{"formula": "monoclinic niobium ditelluride", "case": "magnesium substitutional on niobium (site 2 of 2), 1/9 substitution", "xc": "DFT-PBEsol", "substitution energy [eV]": 1.20}
{"formula": "SrY4Rh5", "sg": "P4/mmm", "case": "(110) surface, 7.2 Å film", "xc": "hybrid DFT (HSE06)", "remark": "doubtful", "density of states within about 0.2 eV of the Fermi level [states/eV per atom]": 0.559}
{"formula": "Co2Ni intermetallic", "sg": "I4/mmm", "case": "(100) face, film thickness 3.7 Å", "xc": "MEAM (force field)", "surface energy [J/m²]": 2.05}
{"formula": "MgNi2In", "sg": "P63/mmc", "case": "(10-10) surface, 11.1 Å film", "xc": "DFT (LDA)", "surface energy [J/m²]": 2.25}
{"formula": "Be4B", "sg": "P4/nmm", "case": "(100) surface, 10.0 Å film", "xc": "BEEF-vdW", "surface energy [J/m²]": 2.20}
{"formula": "V5Mo intermetallic", "sg": "Cmmm", "case": "(100) face, film thickness 8.5 Å", "xc": "DFT (r2SCAN)", "surface energy [J/m²]": 2.68}
{"formula": "MoPt2Si2Ge", "case": "thin (010)-oriented layer, approximately 9 Å thick, indexed in the ordered unit cell, with V on the outermost Si sites", "xc": "hybrid DFT (HSE06)", "calculated band gap [eV]": 0.00}
{"formula": "CaYAgCu intermetallic", "sg": "F-43m", "xc": "DFT (r2SCAN)", "lattice constant a [Å]": 7.125}
{"formula": "Ti2HgBr4", "sg": "C2/m", "case": "(010) surface, 5.2 Å film", "xc": "HISS", "calculated band gap [eV]": 1.92}
{"formula": "wadsleyite (magnesium orthosilicate)", "sg": "Imma", "case": "molybdenum substitutional on magnesium (site 2 of 3), 1/16 substitution", "xc": "DFT-PBEsol", "remark": "doubtful: differences from other cells or methods may come from unequal k-meshes, smearings or other settings", "largest spin moment on one atom [μB]": 1.207}
{"formula": "Fe6Pd3PtNi4 intermetallic", "sg": "P1", "xc": "DFT-PBEsol", "density of states within about 0.4 eV of the Fermi level [states/eV per atom]": 1.005, "spin polarisation near the Fermi level [%]": -47.99, "largest spin moment on one atom [μB]": 2.821, "energy of mixing from Fe3Pt2Ni2 and Fe3Pd2Ni2 in the C2/m structure [meV/atom]": -1.73}
{"formula": "SrIn8 intermetallic", "sg": "I4/mmm", "case": "(100) face, film thickness 14.7 Å", "xc": "r2SCAN+D4", "remark": "doubtful: it includes the strain energy of another functional's geometry", "surface energy [J/m²]": 0.46}